DFT results

1. clean Si(001)-2×1 at an in-plane strain of −3.0%, reaction SiH4(g) → SiH3* + H* (dissociative adsorption) at the two atoms of one dimer (bare Si and bare Si), slab model with a 2.22 nm² lateral cell: r2SCAN+rVV10 bond distance of the new Si-Si bond in the product state 2.33 Å, H-Si internuclear distance across the new bond in the optimized product structure 1.49 Å